Simulation summary

At the r2SCAN meta-GGA level, TiSrGe2O7 (C2) shows a Bader partial charge averaged over Sr sites of 1.65 e, a Bader partial charge averaged over Ti sites of 2.41 e, a Bader partial charge averaged over Ge sites of 2.48 e and a Bader partial charge averaged over O sites of -1.29 e.
At the r2SCAN meta-GGA level, Ba8IrAgAu2 (P2/m) shows a Bader partial charge averaged over Ba sites of 0.91 e, a Bader partial charge averaged over Ir sites of -2.23 e, a Bader partial charge averaged over Ag sites of -1.57 e and a Bader partial charge averaged over Au sites of -1.75 e.
At the r2SCAN meta-GGA level, Zn16CoSc2 (R3m) shows a Bader partial charge averaged over Sc sites of 1.54 e, a Bader partial charge averaged over Co sites of -0.18 e and a Bader partial charge averaged over Zn sites of -0.18 e.
At the r2SCAN meta-GGA level, RhNb3Te6 (P6322) shows a Bader partial charge averaged over Rh sites of -0.13 e, a Bader partial charge averaged over Nb sites of 1.13 e and a Bader partial charge averaged over Te sites of -0.54 e.
At the r2SCAN+rVV10 level, Au2NiSb6 (P-31m) shows a Bader partial charge averaged over Ni sites of -0.19 e, a Bader partial charge averaged over Au sites of -0.65 e and a Bader partial charge averaged over Sb sites of 0.25 e.
According to r2SCAN+rVV10, SrBa3Sb3 (P2_13) has a Bader partial charge averaged over Ba sites of 1.25 e, a Bader partial charge averaged over Sr sites of 1.40 e and a Bader partial charge averaged over Sb sites of -1.72 e.
At the r2SCAN+rVV10 level, Sm(NH2SO3)3·H2O (P-1) shows a Bader partial charge averaged over Sm sites of 2.40 e, a Bader partial charge averaged over N sites of -1.39 e, a Bader partial charge averaged over H sites of 0.51 e, a Bader partial charge averaged over S sites of 3.92 e and a Bader partial charge averaged over O sites of -1.41 e.
According to r2SCAN meta-GGA, chalcopyrite MgSiAs2 has a Bader partial charge averaged over Mg sites of 1.60 e, a Bader partial charge averaged over Si sites of 1.38 e and a Bader partial charge averaged over As sites of -1.49 e.
At the r2SCAN meta-GGA level, SnPd3Sr3 (Cmcm) shows a Bader partial charge averaged over Sr sites of 1.32 e, a Bader partial charge averaged over Pd sites of -1.15 e and a Bader partial charge averaged over Sn sites of -0.49 e.
At the r2SCAN+rVV10 level, H3OCdCl3 (Pnma) shows a Bader partial charge averaged over Cd sites of 1.23 e, a Bader partial charge averaged over O sites of -1.19 e, a Bader partial charge averaged over H sites of 0.64 e and a Bader partial charge averaged over Cl sites of -0.65 e.
At the r2SCAN meta-GGA level, GaAgGeO4 (I-4) shows a Bader partial charge averaged over Ag sites of 0.68 e, a Bader partial charge averaged over Ga sites of 1.99 e, a Bader partial charge averaged over Ge sites of 2.47 e and a Bader partial charge averaged over O sites of -1.28 e.
At the r2SCAN meta-GGA level, BaLuF5 (C2/c) shows a Bader partial charge averaged over Ba sites of 1.74 e, a Bader partial charge averaged over Lu sites of 2.37 e and a Bader partial charge averaged over F sites of -0.82 e.
According to r2SCAN meta-GGA, Ir4Sc5La (P4/mmm) has a Bader partial charge averaged over La sites of -0.25 e, a Bader partial charge averaged over Sc sites of 1.51 e and a Bader partial charge averaged over Ir sites of -1.83 e.
According to r2SCAN meta-GGA, In9Au2Sr3 (Immm) has a Bader partial charge averaged over Sr sites of 1.36 e, a Bader partial charge averaged over Au sites of -1.00 e and a Bader partial charge averaged over In sites of -0.23 e.
According to r2SCAN+rVV10, Ac4SiS3 (I4/mmm) has a Bader partial charge averaged over Ac sites of 1.73 e, a Bader partial charge averaged over Si sites of -2.11 e and a Bader partial charge averaged over S sites of -1.60 e.
According to r2SCAN meta-GGA, Y5GeAs4 (I4/m) has a Bader partial charge averaged over Y sites of 1.79 e, a Bader partial charge averaged over Ge sites of -1.77 e and a Bader partial charge averaged over As sites of -1.79 e.